According to PBEsol ΔSCF on r²SCAN+rVV10 geometries, a surface Co atom (bonded to H and 9 Co; level with the adsorbate-free surface's top heavy atom; one of 4 alike) beside the adsorbed product of the step H2 → H* + H* (H2 dissociates at a bond to H) on bare Co(0001) (coverage 1.19 per nm²) (remark: its calibration, in a metal, may not carry over; the product may have lower forms; about the mean of a spin-split line) has a Co 2p3/2 BE (vs. EF, one-point calibration to experiment) of 778.18 eV.